{"compound": "adsorbed ruthenium cluster of 5 atoms on single-layer MoTe2", "system": "lowest-energy structure found, unreacted with the surface", "method": "rev-vdW-DF2", "remark": "the same calculation in r2SCAN+rVV10 missed its lab check; an atom lies within the surface; includes the cost of raising sunken adatoms to the surface; rests on an intact structure that is metastable against reacting with the surface", "−E_form per atom of the adsorbed cluster, relative to isolated adatoms (positive = stable) [eV]": -0.15, "energy to remove one atom from the cluster as an isolated adatom [eV]": 0.20}
{"compound": "cubic yttrium oxide", "space_group": "Ia-3", "system": "defect pair of Si incorporated on the Y sublattice and an O monovacancy, charge -3, C1 symmetry, atom: the defect's Si, with 1 O and 4 Y as neighbours", "method": "r2SCAN", "on-site force constant along the stiffest axis (all other atoms fixed) [eV/Å²]": 19.7, "on-site force constant along the intermediate principal axis (all other atoms fixed) [eV/Å²]": 5.43, "smallest eigenvalue of the on-site force-constant matrix with all other atoms held fixed [eV/Å²]": 4.16}
{"compound": "m-zirconia", "system": "defect pair of Ti incorporated on the Zr sublattice and a native O interstitial, charge -1, spin 1/2, about C1 symmetry, nucleus: O with 3 Zr at 2.06 to 2.12 Å, 4.46 Å from the atom with the most spin", "method": "PBEsol on HSE06 geometries", "remark": "this charge is never the stable one", "¹⁷O isotropic hyperfine coupling constant [MHz]": -5.09, "anisotropic part b of the ¹⁷O hyperfine interaction (A∥ = a_iso + 2b) [MHz]": -4.59, "oxygen-17 quadrupole coupling constant (QCC) [MHz]": -0.59, "Voronoi spin population of the atom [electrons]": 0.029}
{"compound": "Al–O bond cleavage in AlF2(H2O)-OAl(OH)2(H2O) (a cluster model of Al2O3) by HF2⁻ in aqueous solution", "system": "pathway with the entering group first bound to the metal, at 1 M etchant with 3 more explicit waters", "method": "ωB97M-V/SMD//B3LYP-D4", "remark": "this method missed its lab check; includes the metal's uptake of water; the metal may hold too few waters; forms with a further bridge, which can be much lower, were left out", "Eel(reactant complex) − Eel(separated reactants) [kJ mol⁻¹]": -118.1, "electronic energy of TS1 (Al–F bond formation and 2 H transfers) relative to the separated reactants [kJ mol⁻¹]": -93.1, "electronic energy of IM2 (uncleaved, with a new non-water group attached to the metal) relative to the sum of the isolated reactant energies [kJ mol⁻¹]": -171.2}
{"compound": "aqueous Si–N bond cleavage in Si(NH2)(OH)2-NH2 (Si3N4 cluster model) by H2O with the assistance of NH3", "system": "3 extra explicit H2O, [etchant] = 1 M, associative pathway", "method": "PBE0-D3(BJ)/SMD//B3LYP-D4", "remark": "this method missed its lab check", "G(reactant complex) − G(separated reactants) at 25 °C [kJ mol⁻¹]": 11.6, "first transition-state free energy with respect to infinitely separated reactants (silicon–oxygen bond formation and hydrogen transfer, 25 °C) [kJ mol⁻¹]": 49.6, "Gibbs free energy of the first intermediate (adduct) relative to the separated reactants at 25 °C [kJ mol⁻¹]": 15.9, "ΔG of the second intermediate vs. separated reactants (adduct, 25 °C) [kJ mol⁻¹]": -2.3, "ΔG(separated reactants → Si-N cleavage TS3) at 25 °C [kJ mol⁻¹]": 9.5, "Gibbs free energy of the product complex relative to the separated reactants at 25 °C [kJ mol⁻¹]": -45.4}
{"compound": "α-cristobalite SiO2(101) surface with 4.9 single silanol groups per nm²", "system": "band of the antisymmetric deformation of CH3 bonded to Si (6 modes per cell) at the reacting site before the step O-SiMe3* + HfCl4 → O-HfCl3* + SiMe3Cl (earlier: SiMe3(NMe2) binds at O-H and loses NMe2 as HNMe2), 1.6 nm² surface cell", "method": "PBEsol", "remark": "not checked against measurements; rough, from few k-points", "IR intensity per cell summed over both in-plane directions [km/mol]": 6.3}
{"compound": "hydroxylated hexagonal La2O3(0001) (10.0 OH/nm²)", "system": "F atom (bonded to La of the surface; accepting 3 H bonds from O) of reacted HF (split into F (on La) and H (on O)), coverage = 0.83/nm2", "method": "r2SCAN+rVV10", "remark": "one of several forms of this termination; the surface is metastable, as it has a lower form; other products may be lower", "F–La(surf) bond length [Å]": 2.48, "shortest H···acceptor distance among hydrogen bonds accepted from O [Å]": 1.57, "vertical position with respect to the top non-H surface atom prior to adsorption [Å]": 0.7}
{"compound": "aqueous cleavage of the In-O bond of In(OH)2(H2O)-OSn(OH)3 (a cluster model of an oxide of In, Ga, Zn or Sn, such as IGZO or ITO) by H2O2 (keeping its O-O bond)", "system": "pathway with the entering group first bound to the metal, at 1 M etchant with 3 more explicit waters", "method": "LC-ωPBE-D3(BJ)/SMD//B3LYP-D4", "remark": "this method missed its lab check; the change with temperature is unreliable; the metal has fewer neighbors than in many solids, so may react far more easily than its film; the metal may hold too few waters; ωB97M-V's barriers on metals are below measured ones; forms with a further bridge, which can be much lower, were left out", "log10 k (Eyring, per bond, k in s⁻¹, 80 °C, 1 M etchant)": 5.1}